Simulation summary

Formula; Space group; Case; Method; Result
Cd1 O2 Rb2; No. 60; H in an interstitial position; the study of a defect (r²SCAN, against HSE06's band edges); "defect formation energy for a midgap Fermi level, minimized over the allowed atomic chemical potentials 0.44 eV; formation energy of H_i⁺ at the VBM relative to H2 gas -1.32 eV"
BaMg2Si2; I4/mmm; (103) surface; r2SCAN; work function φ 3.26 eV